Simulation summary

HSE06 on r2SCAN geometries run on amorphous InGaZnO4, O atom (bonded to 2 In and 1 Ga; 3.98 Å from the defect) at interstitial H (charge +1; as a hydroxyl; nearest metals Ga at 2.4 Å, Ga at 2.6 Å, In at 2.7 Å, In at 2.8 Å and In at 2.8 Å) (remark: such values missed their lab check; a learned potential made the glass) finished: quadrupole coupling C_Q of ¹⁷O = 3.73 MHz
r2SCAN run on amorphous InGaZnO_x (In/Ga/Zn molar ratio 1/3/2), O atom (bonded to 2 In and 2 Zn at 1.95 to 2.19 Å), defect-free, melt-quenched sample 3 (remark: such values missed their lab check; a learned potential made the glass; the sign means little, as η is near 1) finished: quadrupole coupling C_Q of ¹⁷O = 1.76 MHz, field-gradient asymmetry η = 0.96
LAK on r2SCAN geometries run on amorphous InGaZnO_x (In/Ga/Zn molar ratio 2/1/1), O atom (bonded to 2 In, 1 Ga and 1 Zn; 3.57 Å from the defect) at an O vacancy holding two H (charge 0; as two H on metals; the missing O was bonded to 1 In, 1 Ga and 2 Zn; nearest metals In at 1.9 Å, Ga at 2.0 Å, Zn at 2.1 Å, Zn at 2.2 Å and Zn at 3.6 Å) (remark: such values missed their lab check; a learned potential made the glass; the sign means little, as η is near 1) finished: quadrupole coupling C_Q of ¹⁷O = -0.48 MHz
r2SCAN with semicore states run on Ga2O3 in the amorphous state, O atom (bonded to 3 Ga at 1.85 to 1.91 Å) (the higher in coupling of 2 such), defect-free, melt-quenched sample 1 (remark: such values missed their lab check; a learned potential made the glass) finished: quadrupole coupling C_Q of ¹⁷O = 5.79 MHz
HSE06 on r2SCAN geometries run on amorphous indium gallium oxide with an atomic In:Ga ratio of 1:1, O atom (bonded to 3 In; 2.71 Å from the defect) at an O vacancy holding two H (charge 0; as two H on metals; the missing O was bonded to 2 In and 1 Ga; nearest metals Ga at 1.9 Å, In at 2.1 Å, In at 2.2 Å, Ga at 3.6 Å and In at 3.7 Å) (remark: such values missed their lab check; a learned potential made the glass) finished: quadrupole coupling C_Q of ¹⁷O = 4.69 MHz
r2SCAN run on amorphous InGaZnO_x (In/Ga/Zn molar ratio 10/1/1), O atom (bonded to 2 In and 1 Ga; 3.70 Å from the defect) at an O vacancy (charge 0; the missing O was bonded to 3 In; nearest metals In at 1.9 Å, In at 2.0 Å, In at 2.3 Å, In at 3.5 Å and In at 3.8 Å) (remark: such values missed their lab check; a learned potential made the glass; it may ionize in a larger cell) finished: quadrupole coupling C_Q of ¹⁷O = 5.38 MHz, field-gradient asymmetry η = 0.70
r2SCAN run on amorphous InGaZnO_x (In/Ga/Zn molar ratio 2/2/1), O atom (bonded to 3 Ga; 2.76 Å from the defect) at interstitial H (charge -1; as H on metal; nearest metals In at 1.7 Å, Ga at 2.5 Å, Ga at 2.6 Å, Ga at 3.3 Å and Ga at 3.3 Å) (remark: such values missed their lab check; a learned potential made the glass; the structure isn't a minimum in HSE06; usually not the lowest form at this charge) finished: quadrupole coupling C_Q of ¹⁷O = 5.37 MHz, field-gradient asymmetry η = 0.14
r2SCAN run on amorphous InGaZnO_x (In/Ga/Zn molar ratio 4/1/1), O atom (bonded to 3 In at 2.06 to 2.11 Å), defect-free, melt-quenched sample 3 (remark: such values missed their lab check; a learned potential made the glass) finished: quadrupole coupling C_Q of ¹⁷O = 4.45 MHz, field-gradient asymmetry η = 0.74